We ran r²SCAN+rVV10 on a substitutional carbon impurity at the sulfur site in wurtzite cadmium sulfide (remark: this charge state isn't settled) and found that its shortest C–S bond length, q = +2 is 1.67 Å and its magnitude of the C displacement from its lattice site for defect charge +2 is 2.43 Å.